Computed values

LaYO<sub>3</sub> (001) covered by cubic ZrO<sub>2</sub> (110) | r2SCAN+rVV10 with HSE06 band edges | valence band step from LaYO<sub>3</sub> to ZrO<sub>2</sub>: 0.36 eV | conduction band step from LaYO<sub>3</sub> to ZrO<sub>2</sub>: -1.00 eV
AlGaAs<sub>2</sub> (100) [zincblende (110)] covered by InP (110) | r2SCAN+rVV10 (remark: not checked against measurements) | valence band step from AlGaAs<sub>2</sub> to InP: -0.12 eV | conduction band step from AlGaAs<sub>2</sub> to InP: -0.44 eV
C2/m As2Te3(001) on P63/mmc LaSeF(0001) | r2SCAN+rVV10 with HSE06 band edges | valence band step from LaSeF to As<sub>2</sub>Te<sub>3</sub>: -0.05 eV | conduction band step from LaSeF to As<sub>2</sub>Te<sub>3</sub>: -1.83 eV
CuGaTe<sub>2</sub> (110) covered by ZnTe (110) | HSE06 | valence band step from CuGaTe<sub>2</sub> to ZnTe: -0.43 eV
Cmcm Sr3Sn2O7(100) on Fd-3m Ge(100) | r2SCAN+rVV10 with HSE06 band edges | valence band step from Ge to Sr<sub>3</sub>Sn<sub>2</sub>O<sub>7</sub>: -4.27 eV | conduction band step from Ge to Sr<sub>3</sub>Sn<sub>2</sub>O<sub>7</sub>: -0.81 eV
F-43m NbRuSb(110) on Fm-3m ZrO2(110) | r2SCAN+rVV10 with HSE06 band edges | valence band step from ZrO<sub>2</sub> to NbRuSb: 3.30 eV | conduction band step from ZrO<sub>2</sub> to NbRuSb: -0.70 eV
Ba<sub>2</sub>PbO<sub>4</sub> (112) covered by Bi<sub>2</sub>O<sub>2</sub>S (110) | r2SCAN+rVV10 with HSE06 band edges | valence band step from Ba<sub>2</sub>PbO<sub>4</sub> to Bi<sub>2</sub>O<sub>2</sub>S: 1.34 eV
RbLuSe<sub>2</sub> (10-14) covered by ZnPtF<sub>6</sub> (01-12) | r2SCAN+rVV10 with HSE06 band edges | valence band step from RbLuSe<sub>2</sub> to ZnPtF<sub>6</sub>: -3.12 eV | conduction band step from RbLuSe<sub>2</sub> to ZnPtF<sub>6</sub>: -1.50 eV